Computed values

Calculations on MoTa₃N₄ in P2/m, #10 with DFT (PBEsol) yield a bulk modulus B of 359 GPa.
With PET-MAD-S 1.6 (machine-learned potential), we obtain for Cd₂BaRb₂S₄ in C2/m, #12 a bulk modulus B of 17 GPa.
With PET-MAD-S 1.6 (machine-learned potential), we obtain for In6P2As3Sb in P2/m a bulk modulus B of 65 GPa.
With DFT (PBEsol), we obtain for ZnCu₂Au in Pmmm, #47 a bulk modulus B of 154 GPa.
Calculations on AlAuNb in I4mm, #107 with PET-MAD-S 1.6 (machine-learned potential) yield a bulk modulus B of 146 GPa.
Calculations on Ga₂In₂PdSr in Cmc2₁, #36 with r2SCAN meta-GGA yield a bulk modulus B of 57 GPa.
With DFT (PBEsol), we obtain for Al₃Cu₇ in C2/m, #12 a bulk modulus B of 148 GPa.
Calculations on RhLaBa₂O₆ in Fm3̄m, #225 with MACE-MPA-0 (machine-learned potential) yield a bulk modulus B of 114 GPa.